First-principles data

According to r²SCAN, a hydrogen interstitial adjacent to a carbon-on-silicon antisite defect (H_i–C_Si) in 4H-SiC (Si(k) site, total magnetization 1 μ_B (q = 0) and 0 μ_B (q = -1)) (remark: such values missed their lab check) has a lattice relaxation energy in charge state 0, starting from the relaxed structure of charge state -1 of 0.75 eV, a Huang–Rhys factor in charge state 0, starting from the geometry of charge state -1 of 4.7, an effective harmonic phonon energy of the q = 0 potential energy curve in the 0/-1 configuration coordinate diagram of 164 meV, a lattice relaxation energy in charge state -1, starting from the relaxed structure of charge state 0 of 0.43 eV, a Huang–Rhys factor in charge state -1, starting from the geometry of charge state 0 of 2.9 and an effective harmonic phonon energy of the q = -1 potential energy curve in the 0/-1 configuration coordinate diagram of 160 meV. At the HSE level, Mg on Si's site in a stack of amorphous SiO2 between Mo(110) electrodes with 1.8 more O per nm² (3.2 Å from the electrode's outer plane at interface 1, in the amorphous SiO2, at a site bonded to 4 O, 8.9×10¹³ per cm²) (remark: one site in one model; includes another atom's leaving its site) shows a number of electrons transferred from the defect to the electrode (Bader) of -1.22 and a Bader charge of the Mg atom of 1.76 e. At the GGA-PBEsol level, chromium at the ruthenium position (Cr_Ru) in cubic RuAl (Pm-3m, #221) shows a Cr defect site moment along the supercell's total magnetic moment of 2.58 Bohr magnetons. At the RPBE//rev-vdW-DF2 level, the reaction TiF4* + AlI3* → AlFI3* + TiF3* on Al-terminated Al3Ti(110) (remark: this method puts whole depositions too far uphill) shows a reaction energy at infinite separation of the adsorbed species of 1.01 eV.